- HfN (hafnium nitride) (space group Fm-3m), freestanding 0.68 nm thick membrane with (100) surface orientation, made, 3 atomic layers thick, [001] transport direction, T = 300 K: RPBE on rescaled r2SCAN geometries (remark: not checked against measurements) ballistic conductance per unit width at E − EF = -0.2 eV 6.14 G₀/nm, ballistic conductance per unit width at E − EF = -0.1 eV 6.67 G₀/nm, ballistic conductance per unit width at E − EF = +0.1 eV 8.50 G₀/nm, ballistic conductance per unit width at E − EF = +0.2 eV 8.50 G₀/nm
- Ru2Al3 (space group I4/mmm), free-standing 0.71 nm thick (001) film, 5 atomic layers, both faces Al-terminated and cut 1.26 Å above the next Ru layer, 300 K, current along [010]: PBEsol + non-self-consistent spin-orbit coupling on rescaled r2SCAN geometries (remark: not checked against measurements) ballistic conductance divided by width (Gb/W) 4.55 G₀/nm, conductance per unit cross-section in the ballistic limit 0.494 ×10¹⁵ S/m², ballistic G/A as a fraction of the bulk value 1.01, fraction of bulk conductivity at the same constant scattering time 1.20